Simulation summary

Within DFT-r2SCAN, strontium cobalt oxide (Sr₂Co₂O₅) [No. 46] is found to have a smallest cell that fits Ni(001) within 2% of 121 Å² and a strain at the best simple match to Ni(001) of 9.1 %.